Calculated properties

Calculations on a Zn atom (bonded to 4 O; 3.41 Å from the defect) at an O vacancy holding one H (charge +1; as H on metal; the missing O was bonded to 2 In and 2 Zn; nearest metals In at 2.1 Å, Zn at 2.2 Å, In at 2.5 Å, Zn at 2.7 Å and Zn at 2.7 Å) in amorphous In-Zn oxide (In:Zn = 1:3) with r2SCAN (remark: such values missed their lab check; a learned potential made the glass) yield a ⁶⁷Zn NQCC (C_Q) of -32.4 MHz and a η (EFG) of 0.31. Calculations on a Zn atom (bonded to 4 O; 3.69 Å from the defect) at interstitial H (charge -1; as a hydroxyl; nearest metals Zn at 2.3 Å, Zn at 2.4 Å, In at 2.5 Å, Zn at 2.8 Å and Zn at 3.1 Å) in non-crystalline In–Ga–Zn oxide with [In]:[Ga]:[Zn] = 1:1:2 with r2SCAN (remark: such values missed their lab check; a learned potential made the glass; metals trap two of the electrons, and in HSE06 such forms are almost never as stable as charge +1) yield a ⁶⁷Zn NQCC (C_Q) of 13.5 MHz and a η (EFG) of 0.71. With LAK on r2SCAN geometries, we obtain for a Zn atom (bonded to 4 O at 1.92 to 2.12 Å) in amorphous-phase InGaZnO4 (no defects, quench #5) (remark: such values missed their lab check; a learned potential made the glass) a ⁶⁷Zn NQCC (C_Q) of 22.8 MHz. Calculations on a Zn atom (neighbours O at 1.92, 1.96 and 1.98 Å; H at 1.68 Å; nearest metal Zn at 2.89 Å; 1.68 Å from the defect) at an O vacancy holding one H (charge -1; as H on metal; the missing O was bonded to 1 In and 2 Zn; nearest metals Zn at 1.9 Å, Zn at 1.9 Å, In at 2.5 Å, Zn at 3.0 Å and Ga at 3.1 Å) in non-crystalline In–Ga–Zn oxide with [In]:[Ga]:[Zn] = 1:1:4 with LAK on r2SCAN geometries (remark: such values missed their lab check; a learned potential made the glass; metals trap two of the electrons, and in HSE06 such forms are almost never as stable as charge +1; includes a lasting rearrangement of the glass) yield a ⁶⁷Zn NQCC (C_Q) of 6.9 MHz and a η (EFG) of 0.06. Calculations on a Zn atom (bonded to 5 O; 3.24 Å from the defect) at an O vacancy (charge 0; the missing O was bonded to 1 In, 1 Ga and 1 Zn; nearest metals Zn at 1.5 Å, Ga at 1.6 Å, In at 2.5 Å, Ga at 3.1 Å and Ga at 3.1 Å) in non-crystalline In–Ga–Zn oxide with [In]:[Ga]:[Zn] = 1:3:2 with LAK on r2SCAN geometries (remark: such values missed their lab check; a learned potential made the glass; the sign means little, as η is near 1) yield a ⁶⁷Zn NQCC (C_Q) of -20.0 MHz. With LAK on r2SCAN geometries, we obtain for a Zn atom (bonded to 5 O; 3.41 Å from the defect) at an O vacancy (charge +2; the missing O was bonded to 2 In and 2 Ga; nearest metals Ga at 2.3 Å, In at 2.3 Å, Ga at 2.6 Å, In at 2.6 Å and In at 3.4 Å) in non-crystalline In–Ga–Zn oxide with [In]:[Ga]:[Zn] = 4:2:3 (remark: such values missed their lab check; a learned potential made the glass) a ⁶⁷Zn NQCC (C_Q) of 16.9 MHz. With r2SCAN with semicore states, we obtain for a Zn atom (bonded to 4 O at 1.93 to 2.10 Å) in amorphous In-Zn oxide (In:Zn = 1:5) (defect-free, quenched sample 2) (remark: such values missed their lab check; a learned potential made the glass; the sign means little, as η is near 1) a ⁶⁷Zn NQCC (C_Q) of -17.2 MHz. Calculations on a Zn atom (bonded to 4 O; 3.19 Å from the defect) at interstitial H (charge -1; as a hydroxyl; nearest metals Zn at 2.3 Å, Ga at 2.4 Å, Zn at 2.7 Å, In at 2.8 Å and Ga at 2.8 Å) in amorphous In-Ga-Zn oxide (In:Ga:Zn = 3:1:2) with LAK on r2SCAN geometries (remark: such values missed their lab check; a learned potential made the glass; it may ionize in a larger cell; metals trap two of the electrons, and in HSE06 such forms are almost never as stable as charge +1; includes a lasting rearrangement of the glass; the sign means little, as η is near 1) yield a ⁶⁷Zn NQCC (C_Q) of 21.1 MHz.